Computed values

formula	space group	case	theory	remark	substitution energy [eV]
SnHfS3Se	P-1	arsenic at the sulfur position (site 1 of 3), 1 out of 12	r2SCAN+D3(BJ)	-	2.2
orthorhombic germanium monosulfide	-	antimony at the germanium position, 1 out of 16	r2SCAN meta-GGA	doubtful: it includes the strain energy of another functional's geometry	1.0
Al12W	Im-3	lithium at the aluminum position, 1 out of 48	r2SCAN+SOC	doubtful: it includes the strain energy of another functional's geometry	0.5
KLaTi2O6	C2/m	N substituting for O (4-fold site), 1 in 18	DFT-LDA	doubtful: it includes the strain energy of another functional's geometry	5.3